Computed values

We ran HSE06 on r2SCAN geometries on an O atom (neighbours Ga at 1.88 Å (which has 4 O), Zn at 2.00 Å (4 O), Zn at 2.13 Å (4 O), In at 2.26 Å (4 O); 3.31 Å from the defect) at an O vacancy (charge +1; the missing O was bonded to 2 In and 1 Ga; nearest metals In at 1.9 Å, In at 2.2 Å, Ga at 2.9 Å, Ga at 3.2 Å and Zn at 3.2 Å) in low-density amorphous structure of InGaZnO4 at 5.53 grams per cubic centimetre (remark: not checked against measurements; a learned potential made the glass; this form is never the stable one in HSE06) and found that its ¹⁷O isotropic hyperfine coupling constant is -50.8 MHz, its principal ¹⁷O hyperfine coupling constant of smallest magnitude is -38.6 MHz, its oxygen-17 principal hyperfine parameter A of intermediate magnitude is -38.6 MHz and its principal ¹⁷O HFCC (largest in magnitude) is -75.2 MHz.
We ran HSE06-D3(BJ)//r2SCAN+rVV10 with a ωB97M-V cluster correction on the etch step (*O)3Sn(OH) + HCl(g) → (*O)3SnCl + H2O(g) (HCl replacing OH; Sn in place of the reacting Si atom) on (101) surface of α-cristobalite SiO2 with a single-silanol density of 4.9 nm⁻² (cell area 1.63 nm²) (remark: r2SCAN+rVV10 missed its lab check on barriers; a higher saddle may lie on the way; the saddle covers only a later part of the step) and found that its activation barrier with respect to the path's initial configuration is 0.23 eV, its energy of the transition state with respect to the infinitely separated reactants is -0.94 eV and its effective barrier (largest energy rise from an earlier to a later state along the pathway, including desorption) is 0.59 eV.